When an O atom (neighbours In at 2.13 Å (which has 5 O), Ga at 2.17 Å (5 O), In at 2.21 Å (5 O), In at 2.25 Å (6 O); 2.35 Å from the defect) at an O vacancy (charge +2; the missing O was bonded to 3 In and 1 Zn; nearest metals In at 2.2 Å, In at 2.4 Å, Zn at 2.5 Å, In at 2.5 Å and Zn at 3.1 Å) in InGaZnO4 (amorphous) (spectral broadening 1 eV, measured ZnO peak used as the energy calibration standard) is calculated with r²SCAN with half a core hole (remark: not checked against measurements; a learned potential made the glass), the O K-edge XANES peak height (absolute cross section, peak 1 of 2) is 1.04 Mb and the σ_abs at O K-edge peak 2 of 2 is 0.88 Mb.